Computed values

We ran r2SCAN on TaV4Al3 [Pmmm] and found that its PDOS(EF) of tantalum 5d orbitals per eV per atom of Ta is 0.60, its PDOS(EF) of vanadium 3d orbitals per eV per atom of V is 0.72 and its PDOS(EF) of aluminum 3p orbitals per eV per atom of Al is 0.12.